{"formula": "Ag₅Cu₄", "sg": "P31m", "xc": "r²SCAN+D3(BJ)", "average volume per atom [A^3/atom]": 14.5}
{"formula": "Ca₂Bi₃", "sg": "C2/m", "xc": "r²SCAN", "average volume per atom [A^3/atom]": 32.4}
{"formula": "Pb₄CdTe₅", "sg": "C2/m", "xc": "MACE-MPA-0 (machine-learned potential)", "average volume per atom [A^3/atom]": 33.9}
{"formula": "Cd₃HgSe₂S₂", "sg": "Amm2", "xc": "WC", "average volume per atom [A^3/atom]": 26.3}
{"formula": "Ta₆CrRu", "sg": "I4/mmm", "xc": "PBEsol", "average volume per atom [A^3/atom]": 16.3}
{"formula": "InGa5Se5S", "sg": "Cm", "xc": "r²SCAN+D3(BJ)-ATM", "average volume per atom [A^3/atom]": 25.0}
{"formula": "Fe₃Al₂", "sg": "Fdd2", "xc": "SevenNet-0 (machine-learned potential)", "average volume per atom [A^3/atom]": 12.2}
{"formula": "Ac4Cu2Ag2O4SeS3", "sg": "Fmm2", "xc": "PBEsol", "average volume per atom [A^3/atom]": 18.9}
{"formula": "CaLa₂RhS₄O₂", "sg": "P1̄", "xc": "r²SCAN", "average volume per atom [A^3/atom]": 19.8}
{"formula": "TaW₂Mo₂", "sg": "R3̄m", "xc": "PET-OMAD-S (machine-learned potential)", "average volume per atom [A^3/atom]": 15.9}
{"formula": "PtTa2S6", "sg": "C2/m", "xc": "r²SCAN+D3(BJ)", "average volume per atom [A^3/atom]": 19.3}
{"formula": "Fr₂NaAsBr₆", "sg": "Fm3̄m", "xc": "PET-MAD-S 1.6+D3(BJ) (machine-learned potential)", "average volume per atom [A^3/atom]": 33.2}
{"formula": "MgZn₃Cd₂S₄Se₂", "sg": "P1", "xc": "HSE06", "average volume per atom [A^3/atom]": 23.1}
{"formula": "Cu₂HgSiS₄", "sg": "I4̄2m", "xc": "PBEsol", "average volume per atom [A^3/atom]": 18.8}
{"formula": "Sr₄Ca₆PdIr₃", "sg": "P1", "xc": "r²SCAN", "average volume per atom [A^3/atom]": 30.2}
{"formula": "NaLuRhSb", "sg": "Imm2", "xc": "PBE0+SOC", "average volume per atom [A^3/atom]": 18.9}
{"formula": "Co6ZnCd2Si3", "sg": "Cmmm", "xc": "HSE12", "average volume per atom [A^3/atom]": 11.8}
{"formula": "HfTaW₂Si₄C₈", "sg": "Cm", "xc": "PET-MAD-S 1.6 (machine-learned potential)", "average volume per atom [A^3/atom]": 12.0}
{"formula": "In2Al6AsPSb6", "sg": "Cm", "xc": "PBEsol", "average volume per atom [A^3/atom]": 28.5}
{"formula": "rhombohedral BiAlO₃", "xc": "r²SCAN", "average volume per atom [A^3/atom]": 11.1}
{"formula": "Zr₂TaTiO₈", "sg": "C222", "xc": "r²SCAN", "average volume per atom [A^3/atom]": 13.5}
{"formula": "Li2PbGeSe4", "sg": "I-42m", "xc": "HSE06", "average volume per atom [A^3/atom]": 23.8}
{"formula": "ZrTa₃Pt₂Ge₄", "sg": "Cm", "xc": "PBEsol", "average volume per atom [A^3/atom]": 16.6}
{"formula": "IrPt", "sg": "R3̄m", "xc": "r²SCAN", "average volume per atom [A^3/atom]": 14.8}